Computed values

crystal  case  method  remark  result
clean Ru(0001)  surface Ru atom (bonded to 9 Ru, and to Ta of the adsorbate; 0.1 Å above the adsorbate-free surface's top heavy atom) beside reacted Ta(NMe2)5 (split into C8H24N4Ta (on Ru) and C2H6N (on Ru)), coverage 0.99 per nm²  PBEsol ΔSCF on r2SCAN+rVV10 geometries  its lab check passed, but had no case like this; other products may be lower  core-level Ru 3d5/2 binding energy (from the Fermi level, calibrated to one measured line) 279.68 eV; core-level Ru 3d5/2 binding-energy shift (relative to the substrate's own line) -0.31 eV
clean (110)-oriented RuAl surface  surface Ru atom (bonded to 6 Al and 4 Ru, and to C of the adsorbate; 0.1 Å above the adsorbate-free surface's top heavy atom) beside intact adsorbed Mo(CO)6, coverage 1.00 per nm²  RPBE ΔSCF on r2SCAN+rVV10 geometries  its lab check passed, but had no case like this; its calibration, in a metal, may not carry over; at best metastable, as a reacted form is lower  core-level Ru 3d5/2 binding energy (from the Fermi level, calibrated to one measured line) 279.21 eV